Simulation summary

Crystal; Space group; Method; Density of states within about 0.2 eV of the Fermi level [states/eV per atom]
Rh2AgZn3; P4/mmm; HSE06; 0.185